VCr3Cu2S8 (space group R-3m, No. 166) / r2SCAN / crystal density: 4.107 g/cm3 / average distance from each atom to its closest neighbor: 2.291 Å / a: 6.998 Å / unit-cell parameter c: 16.89 Å / mean V-site bond distance (CN = 6): 2.388 Å
silicon diselenide (space group C2/m, No. 12) / PBEsol / crystal density: 5.048 g/cm3 / average distance from each atom to its closest neighbor: 2.420 Å / a: 17.00 Å / cell parameter along the b axis: 3.523 Å / unit-cell parameter c: 6.161 Å / β (conventional cell): 95.71 degrees; vs experiment: SiSe2 (phase not stated): density 3.665 g/cm³
Mg3NiMn2 (space group P4/mmm, No. 123) / PBEsol / crystal density: 4.361 g/cm3 / average distance from each atom to its closest neighbor: 2.699 Å / a: 2.935 Å / unit-cell parameter c: 10.67 Å / mean Mg-site bond distance (CN = 12): 2.802 Å
Pd4Ni3La2 (space group Fmmm, No. 69) / r2SCAN / crystal density: 9.526 g/cm3 / average distance from each atom to its closest neighbor: 2.683 Å / a: 5.078 Å / cell parameter along the b axis: 9.030 Å / unit-cell parameter c: 13.37 Å / mean Ni-site bond distance (CN = 8): 2.604 Å
ordered Mg0.25Zn0.75Se (space group Cm, No. 8) / HSE06 / crystal density: 4.644 g/cm3 / average distance from each atom to its closest neighbor: 2.480 Å / a: 15.09 Å / cell parameter along the b axis: 4.073 Å / unit-cell parameter c: 7.059 Å / β (conventional cell): 117.8 degrees
BiMg6SbN (space group F-43m, No. 216), +3% isotropic strain within the (001) plane / r2SCAN / crystal density: 4.495 g/cm3 / average distance from each atom to its closest neighbor: 2.387 Å / minimum distance from Sb to its nearest neighbors: 3.144 Å / first-shell Sb bond distance (max.): 3.254 Å / (001) out-of-plane strain: -4.253 %
HgS (space group P3121) / r2SCAN+D3(BJ) / crystal density: 9.177 g/cm3 / average distance from each atom to its closest neighbor: 2.659 Å / a: 3.897 Å / unit-cell parameter c: 9.600 Å / shortest interatomic distance involving Hg: 2.659 Å; vs experiment: density 8.1 g/cm³ (alpha, 298 K), a = 4.149, c = 9.495 Å (cinnabar, 298 K, X-ray diffraction)
OsTa4 (space group I4/m, No. 87) / r2SCAN / crystal density: 17.77 g/cm3 / average distance from each atom to its closest neighbor: 2.771 Å / a: 7.318 Å / unit-cell parameter c: 3.189 Å / mean Os-site bond distance (CN = 8): 2.771 Å
Ru3Ni3GeSi5 (space group P4mm) / r2SCAN / crystal density: 7.675 g/cm3 / average distance from each atom to its closest neighbor: 2.367 Å / a: 3.128 Å / unit-cell parameter c: 15.31 Å / first-shell ⟨d⟩ at the Ru site: 2.662 Å
ordered Sr2AsCl0.5Br0.5 (space group Cmmm, No. 65), P2/m ordered phase, 62% dissimilar pairs / HSE06 / crystal density: 4.094 g/cm3 / average distance from each atom to its closest neighbor: 3.067 Å
Al3CoNi2 (space group P4/mmm, No. 123) / r2SCAN / crystal density: 6.157 g/cm3 / average distance from each atom to its closest neighbor: 2.464 Å / a: 2.821 Å / unit-cell parameter c: 8.721 Å / mean Ni-site bond distance (CN = 12): 2.590 Å
BiAuS (space group P1, No. 1) / r2SCAN / crystal density: 8.730 g/cm3 / average distance from each atom to its closest neighbor: 2.435 Å / a: 4.445 Å / cell parameter along the b axis: 6.360 Å / unit-cell parameter c: 6.414 Å / mean Au-site bond distance (CN = 3): 2.591 Å
Sn4CoOs (space group I422, No. 97) / PBEsol / crystal density: 10.78 g/cm3 / average distance from each atom to its closest neighbor: 2.752 Å / a: 6.373 Å / unit-cell parameter c: 5.490 Å / mean Os-site bond distance (CN = 10): 2.754 Å
Ga3Co8Fe4Si (space group Pm-3m, No. 221) / r2SCAN / crystal density: 8.583 g/cm3 / average distance from each atom to its closest neighbor: 2.426 Å / a: 5.650 Å / mean Ga-site bond distance (CN = 8): 2.460 Å
NbTa2TiO8 (space group C222, No. 21) / r2SCAN / crystal density: 7.409 g/cm3 / average distance from each atom to its closest neighbor: 1.987 Å / a: 5.637 Å / cell parameter along the b axis: 8.886 Å / unit-cell parameter c: 5.644 Å / mean Ta-site bond distance (CN = 6): 2.026 Å
InLa2O2 (space group I4/mmm, No. 139) / r2SCAN / crystal density: 5.825 g/cm3 / average distance from each atom to its closest neighbor: 2.648 Å / a: 4.056 Å / unit-cell parameter c: 14.72 Å / mean In-site bond distance (CN = 20): 4.003 Å
Ca3Al3Sn2TaO14 (space group P321) / HSE06 / crystal density: 4.740 g/cm3 / average distance from each atom to its closest neighbor: 1.899 Å / a: 8.222 Å / unit-cell parameter c: 5.048 Å / mean Ta-site bond distance (CN = 6): 1.995 Å
Ni2Cu (space group P2/m) / PBEsol / crystal density: 9.397 g/cm3 / average distance from each atom to its closest neighbor: 2.446 Å / a: 4.288 Å / cell parameter along the b axis: 2.465 Å / unit-cell parameter c: 6.050 Å / β (conventional cell): 90.23 degrees
TiCsS2 (space group R3m, No. 160) / r2SCAN / crystal density: 4.287 g/cm3 / average distance from each atom to its closest neighbor: 2.737 Å / a: 3.708 Å / unit-cell parameter c: 23.90 Å / mean Ti-site bond distance (CN = 6): 2.532 Å
arsenic(III) fluoride (space group P6_3, No. 173), at 4 GPa / HSE06+D3 / crystal density: 3.924 g/cm3 / average distance from each atom to its closest neighbor: 1.758 Å / mean As-site bond distance (CN = 3): 1.758 Å
ordered GaTe0.5S0.5 (space group P4/mmm, No. 123) / r2SCAN / crystal density: 5.710 g/cm3 / average distance from each atom to its closest neighbor: 2.789 Å / a: 3.944 Å / unit-cell parameter c: 5.591 Å / mean Ga-site bond distance (CN = 6): 2.791 Å
MnGeSe3 (space group Cmcm, No. 63) / PBEsol / crystal density: 6.032 g/cm3 / average distance from each atom to its closest neighbor: 2.546 Å / a: 3.422 Å / cell parameter along the b axis: 11.84 Å / unit-cell parameter c: 9.901 Å / first-shell ⟨d⟩ at the Se site: 2.603 Å
ordered Sr1.5Ca1.5As2Bi (space group P-62m, No. 189) / r2SCAN / crystal density: 4.816 g/cm3 / average distance from each atom to its closest neighbor: 2.923 Å / a: 8.269 Å / unit-cell parameter c: 6.409 Å / first-shell ⟨d⟩ at the Bi site: 3.001 Å
Co4FeRu (space group Pmmm, No. 47) / PBEsol / crystal density: 9.931 g/cm3 / average distance from each atom to its closest neighbor: 2.458 Å / a: 2.522 Å / cell parameter along the b axis: 3.481 Å / unit-cell parameter c: 7.477 Å / mean Co-site bond distance (CN = 12): 2.491 Å